Computed values

r²SCAN with semicore states predicts that an In atom (bonded to 6 O at 2.12 to 2.53 Å) in amorphous indium-zinc oxide (2:1 In:Zn) (defect-free, quenched sample 6) (remark: such values missed their lab check, which had only other elements; a learned potential made the glass) has a quadrupole coupling C_Q of ¹¹⁵In of 233 MHz.
r²SCAN with semicore states predicts that an In atom (bonded to 6 O at 2.12 to 2.34 Å) in amorphous In-Ga oxide (In:Ga = 2:1) (defect-free, quenched sample 8) (remark: such values missed their lab check, which had only other elements; a learned potential made the glass) has a quadrupole coupling C_Q of ¹¹⁵In of -245 MHz.
LAK on r²SCAN geometries gives an In atom (bonded to 4 O at 2.03 to 2.12 Å) in amorphous indium-zinc oxide (5:1 In:Zn) (defect-free, quenched sample 7) (remark: such values missed their lab check, which had only other elements; a learned potential made the glass) a quadrupole coupling C_Q of ¹¹⁵In of 303 MHz.